First-principles data

Ni2Cu2Al2In (space group Amm2) by r2SCAN+rVV10 (remark: doubtful: it includes the strain energy of another functional's geometry) -> mixing enthalpy with respect to I4mm Ni$_{2}$Cu$_{2}$Al$_{3}$ and I4mm Ni$_{2}$Cu$_{2}$In$_{3}$ 45.75 meV per atom
ordered Ni$_{2}$Cu$_{2}$Al$_{0.5}$In$_{2.5}$ (space group Amm2) by r2SCAN+rVV10 (remark: doubtful: it includes the strain energy of another functional's geometry) -> mixing enthalpy with respect to I4mm Ni$_{2}$Cu$_{2}$Al$_{3}$ and I4mm Ni$_{2}$Cu$_{2}$In$_{3}$ 22.79 meV per atom
Ni2Cu2AlIn2 (space group Amm2) by r2SCAN+rVV10 (remark: doubtful: it includes the strain energy of another functional's geometry) -> mixing enthalpy with respect to I4mm Ni$_{2}$Cu$_{2}$Al$_{3}$ and I4mm Ni$_{2}$Cu$_{2}$In$_{3}$ 44.03 meV per atom